Computed values

Q: What does DFT-r2SCAN give for cubic AsNa₂Rb (Fm-3m, No. 225)?
A: The optical dielectric constant is 6.67, the lowest zone-center optical phonon frequency is 86 cm-1 and the ω_max(Γ) with LO–TO splitting is 171 cm-1.

Task: estimate the DFT-r2SCAN result for Hg2TaBr6 (P-1).
Answer: optical dielectric constant 6.31

Q: What does DFT (LDA) give for Lu3GaO6 (Cmc21)?
A: The optical dielectric constant is 4.34, the lowest zone-center optical phonon frequency is 75 cm-1 and the ω_max(Γ) with LO–TO splitting is 698 cm-1.